DFT results

At the DFT-r2SCAN level, orthorhombic Y<sub>3</sub>Mg<sub>2</sub>Ag<sub>3</sub> (Immm) shows a ħω_p (intraband, unscreened) of 4.06 eV, a lowest principal unscreened plasma frequency of 3.71 eV, a lowest bulk plasmon energy of 11.35 eV, a −ε′/ε″ (633 nm) of 0.59, a solar absorptance α<sub>s</sub> (opaque) of 35 % and a visible transmittance T<sub>vis</sub> at a film thickness of 10 nm of 36 %.
According to DFT-r2SCAN, orthorhombic Ni<sub>3</sub>C (Pnma) has a ħω_p (intraband, unscreened) of 3.19 eV, a lowest principal unscreened plasma frequency of 2.66 eV, a lowest bulk plasmon energy of 16.73 eV, a −ε′/ε″ (633 nm) of 0.41, a solar absorptance α<sub>s</sub> (opaque) of 38 % and a visible transmittance T<sub>vis</sub> at a film thickness of 10 nm of 28 %.
At the r2SCAN+rVV10 level, cubic CaIn<sub>5</sub>S<sub>8</sub> (F-43m) shows a ħω_p (intraband, unscreened) of 2.53 eV, a lowest bulk plasmon energy of 1.10 eV, an onset of interband transitions of 0.40 eV, an above-plasmon transparency window width of 1.52 eV, a solar absorptance α<sub>s</sub> (opaque) of 77 % and a visible transmittance T<sub>vis</sub> at a film thickness of 10 nm of 91 %.
At the DFT-r2SCAN level, orthorhombic La<sub>2</sub>RhSi<sub>3</sub> (Fmmm) shows a ħω_p (intraband, unscreened) of 1.87 eV, a lowest principal unscreened plasma frequency of 1.67 eV, a lowest bulk plasmon energy of 14.06 eV, a solar absorptance α<sub>s</sub> (opaque) of 51 %, a visible transmittance T<sub>vis</sub> at a film thickness of 10 nm of 25 % and a spectral width of the indefinite-permittivity range of 0.00 eV.
According to DFT-r2SCAN, Ba3CaPd (Pm-3m) has a ħω_p (intraband, unscreened) of 2.54 eV, a lowest bulk plasmon energy of 6.98 eV, a −ε′/ε″ (633 nm) of 0.97, a solar absorptance α<sub>s</sub> (opaque) of 44 %, a visible transmittance T<sub>vis</sub> at a film thickness of 10 nm of 60 % and a mean ε2 over 800–2500 nm (interband only, no Drude term) of 26.
According to DFT-r2SCAN, monoclinic Zn<sub>2</sub>Al<sub>5</sub> (C2/c) has a ħω_p (intraband, unscreened) of 9.74 eV, a lowest principal unscreened plasma frequency of 9.41 eV, a lowest bulk plasmon energy of 15.13 eV, a −ε′/ε″ (633 nm) of 1.6, a solar absorptance α<sub>s</sub> (opaque) of 12 % and a visible transmittance T<sub>vis</sub> at a film thickness of 10 nm of 7 %.
According to r2SCAN+rVV10, BaSrNi3 (P3m1) has a ħω_p (intraband, unscreened) of 2.90 eV, a lowest principal unscreened plasma frequency of 2.17 eV, a lowest bulk plasmon energy of 6.78 eV, a −ε′/ε″ (633 nm) of 0.22, a solar absorptance α<sub>s</sub> (opaque) of 44 % and a visible transmittance T<sub>vis</sub> at a film thickness of 10 nm of 41 %.
According to DFT-r2SCAN, tetragonal Ca<sub>2</sub>MgNi<sub>3</sub>As<sub>4</sub> (P-4m2) has a ħω_p (intraband, unscreened) of 3.47 eV, a lowest principal unscreened plasma frequency of 2.30 eV, a lowest bulk plasmon energy of 16.35 eV, a solar absorptance α<sub>s</sub> (opaque) of 49 %, a visible transmittance T<sub>vis</sub> at a film thickness of 10 nm of 55 % and a spectral width of the indefinite-permittivity range of 0.00 eV.